Simulation summary

Formula	Method	ΔHf [eV/atom]	lab value
cubic AlP	PBE	-0.63	formation enthalpy = -166.5 kJ/mol (single crystal, 298 K)